Crystal	Case	Theory	Remark	BE(Co 2p3/2) relative to the Fermi edge with single-line experimental calibration [eV]
pristine Co(0001)	surface Co atom (bonded to 9 Co, and to Cl of the adsorbate; level with the adsorbate-free surface's top heavy atom; one of 9 alike) beside the adsorbed product of the step MoCl3* → MoCl2* + Cl* (earlier: MoCl5 dissociates at its bond to Cl, then the fragment gives Cl to the face), adsorption density 1.19 nm⁻²	RPBE ΔSCF on r2SCAN+rVV10 geometries	its lab check passed, but had no case like this; its calibration, in a metal, may not carry over; the product may have lower forms; about the mean of a spin-split line	778.05